Simulation summary

r²SCAN+rVV10 run on non-crystalline Al₀.₅₇Sr₀.₂₃Si₀.₁₂Na₀.₀₈Ox (remark: a learned potential made the glass) finished: density = 3.228 g/cm³, Young's modulus = 85.3 GPa, mean coordination of the cations = 4.87, average nearest-neighbor bond length = 2.092 angstrom, E_form = -3.18 eV atom⁻¹
r²SCAN with HSE06's shift run on amorphous Sn50Ga36Zn14 oxide (remark: a learned potential made the glass) finished: refractive index at a wavelength of 633 nm = 2.029
r²SCAN+rVV10 run on amorphous Sn57Hf24In11W8 oxide (remark: a learned potential made the glass) finished: density = 7.298 g/cm³, Young's modulus = 120 GPa, mean coordination of the cations = 6.01, average nearest-neighbor bond length = 2.077 angstrom, E_form = -2.26 eV atom⁻¹
r²SCAN with HSE06's shift run on non-crystalline Ta₀.₅₈Ga₀.₁₉Ti₀.₁₆Nb₀.₀₇Ox (remark: a learned potential made the glass) finished: computed Tauc-plot optical bandgap = 4.44 eV, refractive index at a wavelength of 633 nm = 2.134
r²SCAN+rVV10 run on amorphous Ga67Sn33 oxide (remark: a learned potential made the glass) finished: density = 5.835 g/cm³, Young's modulus = 129 GPa, mean coordination of the cations = 5.15, average nearest-neighbor bond length = 1.967 angstrom, E_form = -1.91 eV atom⁻¹
r2SCAN run on amorphous Si86Ca14 oxynitride with 59% N (remark: a learned potential made the glass) finished: zero-frequency dielectric constant = 8.15
r²SCAN with HSE06's shift run on non-crystalline Ge–As–Se (15 at.% Ge, 35 at.% As and 50 at.% Se) (remark: a learned potential made the glass) finished: refractive index at a wavelength of 1550 nm = 2.897
r²SCAN+rVV10 run on non-crystalline Ta₀.₅₃Bi₀.₄₇Ox (remark: a learned potential made the glass) finished: density = 8.280 g/cm³, Young's modulus = 68.9 GPa, mean coordination of the cations = 5.61, average nearest-neighbor bond length = 2.128 angstrom, E_form = -2.40 eV atom⁻¹